Simulation summary

With LDA, we obtain for orthorhombic ordered Mg1.5Zn0.5Au (Cmmm) (remark: doubtful: it includes the strain energy of another functional's geometry) an E_f of -0.46 eV atom⁻¹. Calculations on tetragonal La6Sn3O2 (I4/mmm) (+2.4% (001) biaxial strain, out-of-plane dimension fixed) with BEEF-vdW yield a density of states within about 0.4 eV of the Fermi energy of 0.669 states/eV per atom, a strain energy per atom of 12.91 meV/atom and an avg. in-plane stress (+ = tension) of 2.787 GPa.